The 10 O atoms (those within 4 Å of the defect) at an O vacancy (charge 0; the missing O was bonded to 2 Ga and 1 Zn; nearest metals Ga at 1.5 Å, Ga at 1.6 Å, Zn at 1.9 Å, Zn at 3.1 Å and Ga at 3.7 Å) in amorphous InGaZnO4 with a low mass density of 5.24 g cm⁻³ was studied in r2SCAN meta-GGA (remark: not checked against measurements; a learned potential made the glass), where its average defect-induced change in the initial-state O 1s binding energy of the same atoms equals 0.10 eV.